DFT results

B-for-S substitution in a freestanding 1T-phase SnS₂ monolayer / HSE06 hybrid DFT (remark: the same atoms are lower as another defect; one charge is never the lowest in HSE06 (negative U); such values missed their lab check) / (+/0) thermodynamic transition level above the valence band edge: 2.11 eV / donor ionization energy (+/0): 0.41 eV / CTL (+1/0) w.r.t. vacuum: -5.33 eV / acceptor ionization energy (0/-): 1.14 eV / (0/-) thermodynamic transition level below the conduction band edge: 1.38 eV / CTL (0/-1) w.r.t. vacuum: -6.30 eV
β-Si3N4 in P63/m, S on N's site, on the N site with 3 Si neighbours at a mean 1.74 Å, net spin 0 μB at charge -1 and 1 μB at charge -2, in a metastable form at charge -1 / r2SCAN meta-GGA (remark: it has rearranged away from the named sites; one charge is never the lowest (negative U); this method missed its lab check) / (-/2-) thermodynamic transition level above the valence band edge: 3.62 eV / (-/2-) thermodynamic transition level below the conduction band edge: 1.37 eV
h-BN in P63/mmc, interstitial Au / G0W0@r2SCAN + r2SCAN+rVV10 relaxation energies (remark: a lower state may be missing; spin-orbit coupling matters here, and is left out; less sure for a partly filled d or f shell; the host's gap may be too narrow; not converged with the cell's size; not checked against measurements) / (+/0) thermodynamic transition level above the valence band edge: 3.52 eV / acceptor ionization energy (0/-): 3.86 eV
m-HfO₂, Re at the Hf position / DD-RSH-CAM (remark: spin-orbit coupling matters here, and is left out; less sure for a partly filled d or f shell) / (3+/2+) thermodynamic transition level above the valence band edge: 1.65 eV / (3+/2+) thermodynamic transition level below the conduction band edge: 5.13 eV / (2+/+) thermodynamic transition level above the valence band edge: 2.27 eV / (2+/+) thermodynamic transition level below the conduction band edge: 4.52 eV / (+/0) thermodynamic transition level above the valence band edge: 3.37 eV / donor ionization energy (+/0): 3.41 eV
monoclinic ScAl₇N₈ in Cm, interstitial Ni atom, ordered phase of the alloy / DD-RSH-CAM (remark: a lower state may be missing; less sure for a partly filled d or f shell; this method missed its lab check) / (2+/+) thermodynamic transition level above the valence band edge: 3.21 eV / (2+/+) thermodynamic transition level below the conduction band edge: 2.81 eV / (+/0) thermodynamic transition level above the valence band edge: 4.75 eV / donor ionization energy (+/0): 1.26 eV / acceptor ionization energy (0/-): 5.38 eV / (0/-) thermodynamic transition level below the conduction band edge: 0.63 eV
orthorhombic HfZrO₄ in Cmmm, interstitial Ti atom / DD-RSH-CAM (remark: a lower state may be missing; less sure for a partly filled d or f shell; this method missed its lab check) / (4+/3+) thermodynamic transition level above the valence band edge: 3.42 eV / (4+/3+) thermodynamic transition level below the conduction band edge: 3.04 eV / (3+/2+) thermodynamic transition level above the valence band edge: 4.76 eV / (3+/2+) thermodynamic transition level below the conduction band edge: 1.69 eV / (2+/+) thermodynamic transition level above the valence band edge: 5.24 eV / (2+/+) thermodynamic transition level below the conduction band edge: 1.22 eV
GaP, Si at the P position / DD-RSH-CAM (remark: this method missed its lab check) / acceptor ionization energy (0/-): 0.43 eV / (0/-) thermodynamic transition level below the conduction band edge: 1.88 eV; vs measured: GaP (zincblende, F-43m): defect level above the valence band 0.21 eV (for Si, shallow acceptor, P site), defect level above the valence band 0.203 eV (for Si, acceptor)
Si2ON2 in Cmc21, Ta on Si's site / HSE06 hybrid DFT (remark: spin-orbit coupling matters here, and is left out; less sure for a partly filled d or f shell; the host's gap may be too narrow; this method missed its lab check) / (+/0) thermodynamic transition level above the valence band edge: 3.76 eV / donor ionization energy (+/0): 2.83 eV / (0/2-) thermodynamic transition level above the valence band edge: 5.12 eV / (0/2-) thermodynamic transition level below the conduction band edge: 1.47 eV
Ta on Zr's site beside an adatom of H in free-standing monolayer 1T-ZrS2 / HSE06 hybrid DFT (remark: depends on the cell's size; the same atoms are lower as another defect; such values missed their lab check) / acceptor ionization energy (0/-): 2.13 eV / (0/-) thermodynamic transition level below the conduction band edge: -0.08 eV / CTL (0/-1) w.r.t. vacuum: -4.97 eV
hafnon (HfSiO₄), Mg at the Hf position / r2SCAN with HSE06 band edges + a polaron self-interaction correction (remark: a charge may not be stable; the host's gap may be too narrow; the carriers probably lie mostly on the host's atoms) / (-/2-) thermodynamic transition level above the valence band edge: 1.56 eV / (-/2-) thermodynamic transition level below the conduction band edge: 5.69 eV
diamond cubic Si in Fd-3m, Au on Si's site / DD-RSH-CAM (remark: spin-orbit coupling matters here, and is left out; less sure for a partly filled d or f shell) / (+/0) thermodynamic transition level above the valence band edge: 0.37 eV / donor ionization energy (+/0): 0.72 eV / acceptor ionization energy (0/-): 0.73 eV / (0/-) thermodynamic transition level below the conduction band edge: 0.35 eV; vs measured: Si (Fd-3m): defect level above the valence band 0.35 eV (for Au, deep donor), defect level below the conduction band 0.83 eV (for Au, donor), defect level above the valence band 0.61 eV (for Au, acceptor, substitutional), defect level below the conduction band 0.54 eV (for Au, deep acceptor)
MgO, interstitial Au atom / DD-RSH-CAM (remark: a lower state may be missing; spin-orbit coupling matters here, and is left out; less sure for a partly filled d or f shell; a charge may not be stable; the host's gap may be too wide; the guest may have taken a host atom's site; this method missed its lab check) / acceptor ionization energy (0/-): 6.63 eV / (0/-) thermodynamic transition level below the conduction band edge: 1.90 eV
Cl on Se's site in free-standing monolayer 1T-SnSe2 / r2SCAN+rVV10 with spin–orbit coupling (remark: a shallow level, mostly set by the cell's size; depends on the cell's size; such values missed their lab check) / (+/0) thermodynamic transition level above the valence band edge: 0.74 eV / donor ionization energy (+/0): 0.34 eV / CTL (+1/0) w.r.t. vacuum: -5.55 eV
3R-MoS₂, Sb at the Mo position / HSE06 hybrid DFT (remark: may be too deep; this method missed its lab check) / acceptor ionization energy (0/-): 0.16 eV / (0/-) thermodynamic transition level below the conduction band edge: 1.18 eV
an extra Al atom in hydrogenated amorphous silicon carbonitride (SiCN:H) with 39% H, mean over cells' lowest sites / PBEsol on r2SCAN geometries (remark: not checked against measurements; the glass is a bond-switching model; charge or spin leaves the guest in some cells) / (+/0) thermodynamic transition level above the valence band edge: 2.30 eV
beta-Ga2O3 in C2/m, Li on Ga's site, on the 4i site with 4 O neighbours at a mean 1.85 Å / r2SCAN with HSE06 band edges + a polaron self-interaction correction (remark: a lower state may be missing; the host's gap may be too narrow; the carriers probably lie mostly on the host's atoms) / (-/2-) thermodynamic transition level above the valence band edge: 2.21 eV / (-/2-) thermodynamic transition level below the conduction band edge: 1.99 eV
tetragonal GeSi₃ in P-4m2, Sb at the Si position, ordered alloy, Wyckoff 2g, site coordination 2 Si + 2 Ge, d_avg = 2.38 Å / r2SCAN with HSE06 band edges + a hydrogenic model with r2SCAN's band mass (remark: this method missed its lab check) / (+/0) thermodynamic transition level above the valence band edge: 0.90 eV / donor ionization energy (+/0): 0.03 eV
an adatom of Mo on free-standing monolayer phosphorene / HSE06 hybrid DFT (remark: the same atoms are lower as another defect; a charge is only barely stable; such values missed their lab check) / (+/0) thermodynamic transition level above the valence band edge: 0.08 eV / donor ionization energy (+/0): 1.52 eV / CTL (+1/0) w.r.t. vacuum: -5.38 eV / acceptor ionization energy (0/-): 1.51 eV / (0/-) thermodynamic transition level below the conduction band edge: 0.09 eV / CTL (0/-1) w.r.t. vacuum: -3.95 eV
monoclinic InAl₇N₈ in Cm, interstitial Co atom, ordered phase of the alloy / G0W0@r2SCAN + r2SCAN relaxation energies (remark: a lower state may be missing; less sure for a partly filled d or f shell; an unsure finite-size correction; the host's gap may be too narrow; not converged with the cell's size; not checked against measurements) / (3+/2+) thermodynamic transition level above the valence band edge: 1.11 eV
O_Te + V_Te (same atomic plane) in a free-standing 2H-MoTe₂ ML / dielectric-dependent range-separated hybrid r2SCAN (remark: such values missed their lab check) / acceptor ionization energy (0/-): 1.24 eV / (0/-) thermodynamic transition level below the conduction band edge: 0.67 eV / CTL (0/-1) w.r.t. vacuum: -4.16 eV
Ta on W's site beside a vacancy of Se in free-standing monolayer 2H-WSe2 / HSE06 hybrid DFT (remark: depends on the cell's size; the carrier is lower when delocalised; such values missed their lab check) / (+/0) thermodynamic transition level above the valence band edge: -0.27 eV / donor ionization energy (+/0): 2.35 eV / CTL (+1/0) w.r.t. vacuum: -5.75 eV
Zn on Ga's site in free-standing monolayer GaS / r2SCAN+rVV10 (remark: such values missed their lab check) / (+/0) thermodynamic transition level above the valence band edge: 0.30 eV / donor ionization energy (+/0): 2.50 eV / CTL (+1/0) w.r.t. vacuum: -6.19 eV / acceptor ionization energy (0/-): 1.00 eV / (0/-) thermodynamic transition level below the conduction band edge: 1.81 eV / CTL (0/-1) w.r.t. vacuum: -5.49 eV
cristobalite-like GeSe₂ in I-42d, interstitial Si atom / r2SCAN+rVV10 with HSE06 band edges (remark: a lower state may be missing) / (2+/+) thermodynamic transition level above the valence band edge: 0.79 eV / (2+/+) thermodynamic transition level below the conduction band edge: 1.59 eV / (+/0) thermodynamic transition level above the valence band edge: 1.04 eV / donor ionization energy (+/0): 1.34 eV / acceptor ionization energy (0/-): 1.39 eV / (0/-) thermodynamic transition level below the conduction band edge: 0.99 eV
α-Al₂O₃, P at the Al position, total magnetization (μB): 1 for q = +1, 0 for q = 0 / HISS (remark: one charge is never the lowest (negative U); this method missed its lab check) / (+/0) thermodynamic transition level above the valence band edge: 5.06 eV / donor ionization energy (+/0): 4.38 eV
InP, Ga at the P position, total magnetization (μB): 2 for q = 0, 1 for q = -1 / r2SCAN meta-GGA (remark: the spin is unsure; this method missed its lab check) / acceptor ionization energy (0/-): 0.57 eV / (0/-) thermodynamic transition level below the conduction band edge: 0.46 eV
substitutional N on the O site in amorphous In-Ga-O (In:Ga = 2:1), at the oxygen site bound to gallium at 1.87 and 1.89 Å and to indium at 2.41 and 2.47 Å prior to defect formation / HSE06 hybrid DFT (remark: a learned potential made the glass; not checked against measurements, and a related check on crystals missed; one site in one model) / (+/-) thermodynamic transition level above the valence band edge: 1.10 eV
an extra Ru atom in amorphous Si3N4, mean over cells' lowest sites / r2SCAN+rVV10 on r2SCAN geometries (remark: not checked against measurements; a learned potential made the glass; the guest binds to a flaw of the glass in some cells; charge or spin leaves the guest in some cells; inside a band) / (4+/3+) thermodynamic transition level above the valence band edge: -0.89 eV
macedonite (PbTiO₃), Ge at the Pb position / HSE06 hybrid DFT (remark: the host's gap is unsure) / (2+/0) thermodynamic transition level above the valence band edge: 1.16 eV / (2+/0) thermodynamic transition level below the conduction band edge: 1.98 eV
zinc-blende SiGe in F-43m, vacancy of Si, an ordered alloy, in its lowest form at each charge / HSE06 hybrid DFT (remark: the spin is unsure; not checked against measurements) / acceptor ionization energy (0/-): 0.49 eV / dε(0/-1)/dP, referenced to the VBM: 38 meV/GPa / pressure coefficient of E_C − ε(0/-1): -55 meV/GPa
anatase TiO₂ in I4₁/amd, interstitial Pd atom / G0W0@r2SCAN + r2SCAN relaxation energies (remark: a lower state may be missing; less sure for a partly filled d or f shell; an unsure finite-size correction; the host's gap is unsure; not converged with the cell's size; not checked against measurements) / (4+/2+) thermodynamic transition level above the valence band edge: 1.14 eV
Ta-for-Hf substitution in a freestanding 1T-phase HfSe₂ monolayer / dielectric-dependent range-separated hybrid r2SCAN (remark: such values missed their lab check) / (+/0) thermodynamic transition level above the valence band edge: 1.10 eV / donor ionization energy (+/0): 0.96 eV / CTL (+1/0) w.r.t. vacuum: -5.40 eV / acceptor ionization energy (0/-): 1.57 eV / (0/-) thermodynamic transition level below the conduction band edge: 0.49 eV / CTL (0/-1) w.r.t. vacuum: -4.93 eV
N substituting for S in an isolated 2H-WS₂ monolayer biaxially stretched by 4% / HSE06 hybrid DFT (remark: such values missed their lab check) / (+/0) thermodynamic transition level above the valence band edge: -0.11 eV / donor ionization energy (+/0): 1.49 eV / CTL (+1/0) w.r.t. vacuum: -5.99 eV / acceptor ionization energy (0/-): 0.81 eV / (0/-) thermodynamic transition level below the conduction band edge: 0.57 eV / CTL (0/-1) w.r.t. vacuum: -5.07 eV